compound	symmetry	system	functional	remark	A_iso(¹³⁹La) [MHz]	lanthanum-139 axial hyperfine parameter b (with A∥ = a + 2b) [MHz]
hexagonal La2O3	P-3m1	Si on La's site next to a vacancy of O, charge +2, spin 1/2, on the O site with 6 La at a mean 2.73 Å, about Cs symmetry, nucleus: La with 7 O at 2.35 to 2.85 Å, 3.81 Å from the atom with the most spin, mean of 2 alike	r2SCAN on HSE06 geometries	the isotropic part lacks core polarization	14.4	0.21